Simulation summary

DFT (r2SCAN) gives Ga4Cu4Tm3 (Immm) a density ρ of 9.10 g/cm^3, an energy relative to the most stable decomposition products of 41 meV per atom and a D(E_F) of 0.69 per eV per atom.
r2SCAN+rVV10 gives NaSi2H (P3m1) a density ρ of 1.94 g/cm^3, an energy relative to the most stable decomposition products of 55 meV per atom and an energy of cohesion of 3.37 eV atom⁻¹.